{"formula": "tetragonal MnIn", "sg": "P4/mmm", "xc": "r²SCAN+SOC", "magnetic moment [Bohr magnetons per atom]": 1.88}
{"formula": "trigonal Ni₂Au", "sg": "P3̄m1", "xc": "LDA", "magnetic moment [Bohr magnetons per atom]": 0.38}
{"formula": "rhombohedral FeCuBi₂O₆", "sg": "R3", "xc": "r²SCAN", "remark": "not the ground state; doubtful", "magnetic moment [Bohr magnetons per atom]": 0.30}
{"formula": "tetragonal LaMnGe", "sg": "P4/nmm", "case": "uniaxial [001] strain of -1%", "xc": "BEEF-vdW", "magnetic moment [Bohr magnetons per atom]": 0.62}